First-principles data

crystal, space group, method, average distance from Br to its 16 nearest neighbors [Å], average distance from I to its 16 nearest neighbors [Å]
monoclinic La2C2N4IBr, Pm, DFT (r2SCAN), 3.450, 3.460